Simulation summary

compound & method & remark & ionic part of the static dielectric constant \\
\hline
amorphous In-Ga-Zn oxide (In:Ga:Zn = 1:1:4) & r²SCAN & a learned potential made the glass; sensitive to soft modes & 8.6 \\